## Nb5C4N (P-6m2)
r2SCAN results
superconducting gap variation over the Fermi surface (r2SCAN): 51 %
coherence length ξ of the defect-free superconductor calculated with the r2SCAN functional: 61 nm
clean-limit London penetration depth: 88 nm
electron–phonon coupling constant times mean square phonon energy in r2SCAN: 1103 meV²
α²F-weighted log-average phonon energy from r2SCAN: 30.8 meV